Relaxed structures from a DFT study of CO adsorbed on diamond(111), with one H on each top C atom

They can include metastable forms and reference structures, such as a clean host or a free molecule. Learned potentials proposed many of the starting structures, and made any amorphous part.

A slab (C97H32O), relaxed in r2SCAN+rVV10 with the first 48 atoms held:
130
Lattice="10.0616 0 0 -5.0308 8.7136 0 0 0 24" pbc="T T F"
H 1.258 0.726 5
H 3.773 0.726 5
H 6.288 0.726 5
H 8.804 0.726 5
H 0 2.905 5
H 2.515 2.905 5
H 5.031 2.905 5
H 7.546 2.905 5
H -1.258 5.083 5
H 1.258 5.083 5
H 3.773 5.083 5
H 6.288 5.083 5
H -2.515 7.261 5
H 0 7.261 5
H 2.515 7.261 5
H 5.031 7.261 5
C 1.258 0.726 6.101
C 3.773 0.726 6.101
C 6.288 0.726 6.101
C 8.804 0.726 6.101
C 0 2.905 6.101
C 2.515 2.905 6.101
C 5.031 2.905 6.101
C 7.546 2.905 6.101
C -1.258 5.083 6.101
C 1.258 5.083 6.101
C 3.773 5.083 6.101
C 6.288 5.083 6.101
C -2.515 7.261 6.101
C 0 7.261 6.101
C 2.515 7.261 6.101
C 5.031 7.261 6.101
C 0 0 6.615
C 2.515 0 6.615
C 5.031 0 6.615
C 7.546 0 6.615
C -1.258 2.178 6.615
C 1.258 2.178 6.615
C 3.773 2.178 6.615
C 6.288 2.178 6.615
C -2.515 4.357 6.615
C 0 4.357 6.615
C 2.515 4.357 6.615
C 5.031 4.357 6.615
C -3.773 6.535 6.615
C -1.258 6.535 6.615
C 1.258 6.535 6.615
C 3.773 6.535 6.615
C 0 0 8.155
C 2.515 0 8.155
C 5.031 0 8.155
C 7.546 0 8.155
C -1.258 2.178 8.155
C 1.258 2.178 8.155
C 3.773 2.178 8.155
C 6.288 2.178 8.155
C -2.515 4.357 8.155
C 0 4.357 8.155
C 2.515 4.357 8.155
C 5.031 4.357 8.155
C -3.773 6.535 8.155
C -1.258 6.535 8.155
C 1.258 6.535 8.155
C 3.773 6.535 8.155
C 0 1.452 8.668
C 2.515 1.452 8.668
C 5.031 1.452 8.668
C 7.546 1.452 8.668
C -1.258 3.631 8.668
C 1.258 3.631 8.668
C 3.773 3.631 8.668
C 6.288 3.631 8.668
C -2.515 5.809 8.668
C 0 5.809 8.668
C 2.515 5.809 8.668
C 5.031 5.809 8.668
C -3.773 7.987 8.668
C -1.258 7.987 8.668
C 1.258 7.987 8.668
C 3.773 7.987 8.667
C 0 1.452 10.215
C 2.515 1.452 10.215
C 5.031 1.452 10.215
C 7.546 1.452 10.215
C -1.258 3.631 10.215
C 1.258 3.631 10.215
C 3.773 3.631 10.215
C 6.288 3.631 10.215
C -2.515 5.809 10.215
C 0 5.809 10.215
C 2.515 5.809 10.215
C 5.031 5.809 10.215
C -3.773 7.987 10.215
C -1.258 7.987 10.215
C 1.257 7.987 10.215
C 3.773 7.987 10.215
C 1.258 0.726 10.703
C 3.773 0.726 10.702
C 6.288 0.726 10.701
C 8.804 0.726 10.702
C 0 2.904 10.703
C 2.515 2.904 10.702
C 5.031 2.904 10.702
C 7.546 2.904 10.702
C -1.258 5.083 10.703
C 1.258 5.083 10.702
C 3.773 5.083 10.702
C 6.289 5.083 10.702
C -2.515 7.261 10.703
C 0 7.261 10.703
C 2.516 7.261 10.701
C 5.031 7.261 10.703
H 1.257 0.726 11.807
H 3.773 0.726 11.807
H 6.287 0.728 11.805
H 8.805 0.726 11.806
H 0 2.904 11.807
H 2.515 2.904 11.807
H 5.031 2.904 11.806
H 7.546 2.904 11.807
H -1.258 5.083 11.807
H 1.258 5.083 11.807
H 3.773 5.083 11.806
H 6.289 5.083 11.807
H -2.515 7.261 11.807
H -0.001 7.261 11.807
H 2.517 7.259 11.805
H 5.03 7.262 11.807
C 2.325 8.54 14.442
O 1.346 8.005 14.598

A slab (C97H32O), relaxed in r2SCAN+rVV10 with the first 48 atoms held:
130
Lattice="10.0616 0 0 -5.0308 8.7136 0 0 0 24" pbc="T T F"
H 1.258 0.726 5
H 3.773 0.726 5
H 6.288 0.726 5
H 8.804 0.726 5
H 0 2.905 5
H 2.515 2.905 5
H 5.031 2.905 5
H 7.546 2.905 5
H -1.258 5.083 5
H 1.258 5.083 5
H 3.773 5.083 5
H 6.288 5.083 5
H -2.515 7.261 5
H 0 7.261 5
H 2.515 7.261 5
H 5.031 7.261 5
C 1.258 0.726 6.101
C 3.773 0.726 6.101
C 6.288 0.726 6.101
C 8.804 0.726 6.101
C 0 2.905 6.101
C 2.515 2.905 6.101
C 5.031 2.905 6.101
C 7.546 2.905 6.101
C -1.258 5.083 6.101
C 1.258 5.083 6.101
C 3.773 5.083 6.101
C 6.288 5.083 6.101
C -2.515 7.261 6.101
C 0 7.261 6.101
C 2.515 7.261 6.101
C 5.031 7.261 6.101
C 0 0 6.615
C 2.515 0 6.615
C 5.031 0 6.615
C 7.546 0 6.615
C -1.258 2.178 6.615
C 1.258 2.178 6.615
C 3.773 2.178 6.615
C 6.288 2.178 6.615
C -2.515 4.357 6.615
C 0 4.357 6.615
C 2.515 4.357 6.615
C 5.031 4.357 6.615
C -3.773 6.535 6.615
C -1.258 6.535 6.615
C 1.258 6.535 6.615
C 3.773 6.535 6.615
C 0 0 8.155
C 2.515 0 8.155
C 5.031 0 8.155
C 7.546 0 8.155
C -1.258 2.178 8.155
C 1.258 2.178 8.155
C 3.773 2.178 8.155
C 6.288 2.178 8.155
C -2.515 4.357 8.155
C 0 4.357 8.155
C 2.515 4.357 8.155
C 5.031 4.357 8.155
C -3.773 6.535 8.155
C -1.258 6.535 8.155
C 1.258 6.535 8.155
C 3.773 6.535 8.155
C 0 1.452 8.668
C 2.515 1.452 8.668
C 5.031 1.452 8.668
C 7.546 1.452 8.667
C -1.258 3.631 8.668
C 1.258 3.631 8.668
C 3.773 3.631 8.668
C 6.288 3.631 8.668
C -2.515 5.809 8.668
C 0 5.809 8.668
C 2.515 5.809 8.668
C 5.031 5.809 8.668
C -3.773 7.987 8.668
C -1.258 7.987 8.668
C 1.258 7.987 8.668
C 3.773 7.987 8.668
C 0 1.452 10.215
C 2.515 1.452 10.216
C 5.03 1.452 10.215
C 7.546 1.452 10.214
C -1.258 3.631 10.215
C 1.258 3.631 10.215
C 3.773 3.631 10.215
C 6.288 3.631 10.215
C -2.516 5.809 10.215
C 0 5.809 10.215
C 2.515 5.809 10.215
C 5.031 5.809 10.215
C -3.773 7.987 10.215
C -1.258 7.987 10.215
C 1.257 7.987 10.215
C 3.773 7.988 10.215
C 1.258 0.726 10.703
C 3.773 0.726 10.702
C 6.289 0.727 10.7
C 8.804 0.726 10.703
C 0 2.904 10.703
C 2.515 2.905 10.703
C 5.031 2.904 10.702
C 7.546 2.904 10.702
C -1.258 5.083 10.703
C 1.258 5.083 10.702
C 3.773 5.083 10.702
C 6.288 5.083 10.703
C -2.516 7.261 10.703
C 0 7.261 10.702
C 2.516 7.261 10.701
C 5.031 7.261 10.703
H 1.257 0.726 11.807
H 3.774 0.726 11.807
H 6.289 0.73 11.804
H 8.802 0.726 11.807
H -0.001 2.904 11.807
H 2.515 2.905 11.807
H 5.031 2.904 11.807
H 7.546 2.903 11.807
H -1.258 5.083 11.807
H 1.257 5.083 11.807
H 3.773 5.083 11.807
H 6.289 5.083 11.807
H -2.515 7.261 11.807
H -0.002 7.261 11.806
H 2.517 7.261 11.805
H 5.03 7.262 11.807
C 1.966 8.59 14.394
O 0.988 8.05 14.54

A slab (C97H32O), relaxed in r2SCAN+rVV10 with the first 48 atoms held:
130
Lattice="10.0616 0 0 -5.0308 8.7136 0 0 0 24" pbc="T T F"
H 1.258 0.726 5
H 3.773 0.726 5
H 6.288 0.726 5
H 8.804 0.726 5
H 0 2.905 5
H 2.515 2.905 5
H 5.031 2.905 5
H 7.546 2.905 5
H -1.258 5.083 5
H 1.258 5.083 5
H 3.773 5.083 5
H 6.288 5.083 5
H -2.515 7.261 5
H 0 7.261 5
H 2.515 7.261 5
H 5.031 7.261 5
C 1.258 0.726 6.101
C 3.773 0.726 6.101
C 6.288 0.726 6.101
C 8.804 0.726 6.101
C 0 2.905 6.101
C 2.515 2.905 6.101
C 5.031 2.905 6.101
C 7.546 2.905 6.101
C -1.258 5.083 6.101
C 1.258 5.083 6.101
C 3.773 5.083 6.101
C 6.288 5.083 6.101
C -2.515 7.261 6.101
C 0 7.261 6.101
C 2.515 7.261 6.101
C 5.031 7.261 6.101
C 0 0 6.615
C 2.515 0 6.615
C 5.031 0 6.615
C 7.546 0 6.615
C -1.258 2.178 6.615
C 1.258 2.178 6.615
C 3.773 2.178 6.615
C 6.288 2.178 6.615
C -2.515 4.357 6.615
C 0 4.357 6.615
C 2.515 4.357 6.615
C 5.031 4.357 6.615
C -3.773 6.535 6.615
C -1.258 6.535 6.615
C 1.258 6.535 6.615
C 3.773 6.535 6.615
C 0 0 8.155
C 2.515 0 8.155
C 5.031 0 8.155
C 7.546 0 8.155
C -1.258 2.178 8.155
C 1.258 2.178 8.155
C 3.773 2.178 8.155
C 6.288 2.178 8.155
C -2.515 4.357 8.155
C 0 4.357 8.155
C 2.515 4.357 8.155
C 5.031 4.357 8.155
C -3.773 6.535 8.155
C -1.258 6.535 8.155
C 1.258 6.535 8.155
C 3.773 6.535 8.155
C 0 1.452 8.668
C 2.515 1.452 8.668
C 5.031 1.452 8.668
C 7.546 1.452 8.668
C -1.258 3.631 8.668
C 1.258 3.631 8.668
C 3.773 3.631 8.667
C 6.288 3.631 8.668
C -2.515 5.809 8.668
C 0 5.809 8.668
C 2.515 5.809 8.668
C 5.031 5.809 8.668
C -3.773 7.987 8.668
C -1.258 7.987 8.668
C 1.258 7.987 8.668
C 3.773 7.987 8.668
C 0 1.452 10.215
C 2.515 1.452 10.216
C 5.031 1.452 10.216
C 7.546 1.452 10.215
C -1.258 3.631 10.215
C 1.258 3.631 10.215
C 3.773 3.63 10.215
C 6.288 3.631 10.215
C -2.515 5.809 10.216
C 0 5.809 10.215
C 2.515 5.809 10.215
C 5.031 5.809 10.215
C -3.773 7.987 10.215
C -1.258 7.987 10.216
C 1.257 7.987 10.215
C 3.773 7.987 10.215
C 1.258 0.726 10.703
C 3.773 0.726 10.703
C 6.288 0.726 10.702
C 8.804 0.726 10.702
C 0 2.905 10.703
C 2.515 2.905 10.702
C 5.031 2.905 10.702
C 7.546 2.905 10.702
C -1.258 5.083 10.703
C 1.258 5.083 10.703
C 3.773 5.083 10.7
C 6.288 5.083 10.702
C -2.516 7.261 10.703
C 0 7.261 10.703
C 2.515 7.261 10.701
C 5.031 7.261 10.702
H 1.257 0.726 11.807
H 3.773 0.726 11.807
H 6.288 0.726 11.807
H 8.804 0.726 11.807
H 0 2.905 11.807
H 2.515 2.905 11.807
H 5.03 2.905 11.807
H 7.546 2.905 11.807
H -1.257 5.083 11.807
H 1.259 5.084 11.807
H 3.772 5.08 11.805
H 6.288 5.083 11.807
H -2.516 7.261 11.807
H 0.001 7.261 11.807
H 2.513 7.262 11.805
H 5.032 7.262 11.806
C 3.139 6.117 14.39
O 4.136 6.612 14.562

A slab (C97H32O), relaxed in r2SCAN+rVV10 with the first 48 atoms held:
130
Lattice="10.0616 0 0 -5.0308 8.7136 0 0 0 24" pbc="T T F"
H 1.258 0.726 5
H 3.773 0.726 5
H 6.288 0.726 5
H 8.804 0.726 5
H 0 2.905 5
H 2.515 2.905 5
H 5.031 2.905 5
H 7.546 2.905 5
H -1.258 5.083 5
H 1.258 5.083 5
H 3.773 5.083 5
H 6.288 5.083 5
H -2.515 7.261 5
H 0 7.261 5
H 2.515 7.261 5
H 5.031 7.261 5
C 1.258 0.726 6.101
C 3.773 0.726 6.101
C 6.288 0.726 6.101
C 8.804 0.726 6.101
C 0 2.905 6.101
C 2.515 2.905 6.101
C 5.031 2.905 6.101
C 7.546 2.905 6.101
C -1.258 5.083 6.101
C 1.258 5.083 6.101
C 3.773 5.083 6.101
C 6.288 5.083 6.101
C -2.515 7.261 6.101
C 0 7.261 6.101
C 2.515 7.261 6.101
C 5.031 7.261 6.101
C 0 0 6.615
C 2.515 0 6.615
C 5.031 0 6.615
C 7.546 0 6.615
C -1.258 2.178 6.615
C 1.258 2.178 6.615
C 3.773 2.178 6.615
C 6.288 2.178 6.615
C -2.515 4.357 6.615
C 0 4.357 6.615
C 2.515 4.357 6.615
C 5.031 4.357 6.615
C -3.773 6.535 6.615
C -1.258 6.535 6.615
C 1.258 6.535 6.615
C 3.773 6.535 6.615
C 0 0 8.155
C 2.515 0 8.155
C 5.031 0 8.155
C 7.546 0 8.155
C -1.258 2.178 8.155
C 1.258 2.178 8.155
C 3.773 2.178 8.155
C 6.288 2.178 8.155
C -2.516 4.357 8.155
C 0 4.357 8.155
C 2.515 4.357 8.155
C 5.031 4.357 8.155
C -3.773 6.535 8.155
C -1.258 6.535 8.155
C 1.258 6.535 8.155
C 3.773 6.535 8.155
C 0 1.452 8.668
C 2.515 1.452 8.668
C 5.031 1.452 8.668
C 7.546 1.452 8.668
C -1.258 3.631 8.667
C 1.258 3.631 8.667
C 3.773 3.631 8.668
C 6.288 3.631 8.668
C -2.515 5.809 8.668
C 0 5.809 8.668
C 2.515 5.809 8.668
C 5.031 5.809 8.668
C -3.773 7.987 8.668
C -1.258 7.987 8.668
C 1.258 7.987 8.668
C 3.773 7.987 8.668
C 0 1.452 10.215
C 2.515 1.452 10.215
C 5.031 1.452 10.215
C 7.546 1.452 10.215
C -1.258 3.631 10.214
C 1.258 3.631 10.215
C 3.773 3.631 10.215
C 6.288 3.631 10.215
C -2.516 5.809 10.216
C 0 5.809 10.215
C 2.515 5.809 10.215
C 5.031 5.809 10.216
C -3.773 7.987 10.215
C -1.258 7.987 10.215
C 1.258 7.987 10.215
C 3.773 7.987 10.215
C 1.258 0.726 10.702
C 3.773 0.726 10.702
C 6.288 0.726 10.703
C 8.804 0.726 10.702
C 0 2.905 10.7
C 2.515 2.905 10.701
C 5.031 2.904 10.702
C 7.546 2.905 10.702
C -1.258 5.083 10.703
C 1.258 5.083 10.703
C 3.773 5.083 10.703
C 6.288 5.083 10.703
C -2.516 7.261 10.703
C 0 7.261 10.703
C 2.515 7.261 10.703
C 5.031 7.261 10.703
H 1.258 0.725 11.806
H 3.773 0.726 11.807
H 6.288 0.726 11.807
H 8.804 0.726 11.807
H -0.002 2.907 11.804
H 2.516 2.906 11.805
H 5.03 2.905 11.807
H 7.547 2.905 11.807
H -1.257 5.082 11.807
H 1.257 5.082 11.807
H 3.772 5.082 11.807
H 6.288 5.083 11.807
H -2.516 7.262 11.807
H 0 7.261 11.807
H 2.515 7.261 11.807
H 5.031 7.262 11.807
C 1.084 3.005 14.386
O 1.043 1.894 14.566
